Calculated properties

1. Mg₂Zr (space group P-3m1): r²SCAN calculated density 3.45 g cm⁻³, E_coh 2.99 eV/atom, DOS at E_F 0.507 per eV per atom
2. LaIrGe (space group P4/nmm): GGA-PBE calculated density 10.02 g cm⁻³, energy relative to the most stable decomposition products 38 meV per atom, E_coh 5.89 eV/atom, DOS at E_F 0.50 per eV per atom
3. Lu6Ir2Al (space group Immm): r²SCAN calculated density 11.44 g cm⁻³, energy relative to the most stable decomposition products 25 meV per atom, E_coh 5.53 eV/atom, DOS at E_F 0.77 per eV per atom
4. double perovskite Sr₂YRuO₆: r²SCAN calculated density 5.60 g cm⁻³, energy relative to the most stable decomposition products -25 meV per atom, E_coh 5.84 eV/atom
5. Rb₇V₂I₅Br₆ (space group C2/m): r2SCAN+U calculated density 3.61 g cm⁻³, energy relative to the most stable decomposition products 48 meV per atom
6. 1144-type CsCaFe₄As₄: r²SCAN calculated density 5.43 g cm⁻³, energy relative to the most stable decomposition products 9 meV per atom, E_coh 3.76 eV/atom, DOS at E_F 0.57 per eV per atom
7. LiPtAl2 (space group Fm-3m): r²SCAN calculated density 7.69 g cm⁻³, energy relative to the most stable decomposition products -23 meV per atom, E_coh 4.50 eV/atom, DOS at E_F 0.23 per eV per atom
8. Zn₂P₂Se₆ (space group R-3): r2SCAN+D4 calculated density 4.83 g cm⁻³, energy relative to the most stable decomposition products -9 meV per atom